Computed values

compound  space group  case  theory  mean interatomic distance between ruthenium and its 6 nearest neighbouring atoms [Å]  mean interatomic distance between osmium and its 6 nearest neighbouring atoms [Å]
RuOsN₄  P2/m  1/1 superlattice  r2SCAN  2.088  2.076